r2SCAN+D3(BJ)-ATM+SOC predicts that a two-dimensional crystal of Mo<sub>4</sub>S<sub>5</sub>Se<sub>2</sub>Te in Pm, No. 6 (1 ML) (remark: doubtful) has an electron affinity of 3.87 eV.